{"compound": "MoAlSb", "space_group": "I4mm", "method": "r²SCAN+SOC", "atomic volume [Å³ per atom]": 17}
{"compound": "BeGeAs2", "space_group": "I-42d", "method": "r²SCAN", "remark": "without LO-TO splitting", "ω_max(Γ) [cm-1]": 542}
{"compound": "zinc hexafluorostannate (ZnSnF6)", "space_group": "Fm-3m", "method": "r²SCAN", "crystallographic density Dx [g/cm^3]": 3.938, "average distance from each atom to its closest neighbor [Å]": 1.973, "cell length a [Å]": 7.952, "average distance from the Zn site to its 6 nearest neighbors [Å]": 2.008}
{"compound": "NaSnSb", "space_group": "R3m", "method": "PET-OMat-S+D3(BJ) (machine-learned potential)", "remark": "without LO-TO splitting", "ω_max(Γ) [cm-1]": 177}
{"compound": "HfSSe", "space_group": "P3m1", "system": "-4.5% biaxial strain in the (0001) plane, other dimensions held", "method": "rev-vdW-DF2", "ΔE vs. the undeformed cell [meV/atom]": 51.88, "average in-plane stress (σxx + σyy)/2 (tensile > 0) [GPa]": -8.184}
{"compound": "Si2S3O", "space_group": "C2", "system": "+3% biaxial strain in the (010) plane, other dimensions held", "method": "r²SCAN", "remark": "without LO-TO splitting", "ω_max(Γ) [cm-1]": 948}
{"compound": "Mg2GeSi", "space_group": "Amm2", "method": "HSE", "mean density of states in a window of roughly ±0.2 eV centred on EF [states/eV per atom]": 0.287}
{"compound": "BeCd3S4", "space_group": "P-43m", "system": "+1% biaxial strain in the (001) plane", "method": "r²SCAN+D3(BJ)-ATM", "lowest optical phonon frequency at Γ (imaginary shown as negative) [cm-1]": 55.53, "average electronic part of the relative permittivity": 5.430, "long-wavelength refractive index n∞ averaged over polarisation directions": 2.330, "double refraction (ne − no)": -0.015}